heavily zinc-doped GaN (P63mc, 6.25% of the gallium replaced, 2.7×10²¹ dopant atoms/cm³), periodic dopants in charge state q = 0, undoped lattice parameters from r2SCAN, w/o SOC | LAK on r2SCAN geometries (remark: not checked against measurements) | zinc character of the conduction band edge: 1.4 % | energy of the minority-spin conduction band edge relative to the majority-spin edge: 0.019 eV